{"compound": "α-GeSe", "space_group": "Pnma", "system": "Ce on Ge's site", "method": "HSE", "remark": "this charge state isn't settled", "dNN(Ce–Se) at q = +1 [Å]": 2.94, "Δr(Ce) from the lattice site, q = +1 [Å]": 0.64}